{"formula": "bare monoclinic HfO2(-111)", "case": "F atom (bonded to 2 Hf of the surface) of reacted XeF2 (split into Xe (on Hf) and 2 × F (on Hf)), coverage 0.76 per nm²", "xc": "r2SCAN+rVV10", "remark": "other products may be lower", "shortest F(adsorbate)–Hf(surface) bond length [angstrom]": 2.01, "largest F(adsorbate)–Hf(surface) bond distance [angstrom]": 2.37, "height above the topmost non-hydrogen atom of the adsorbate-free surface [angstrom]": 0.2}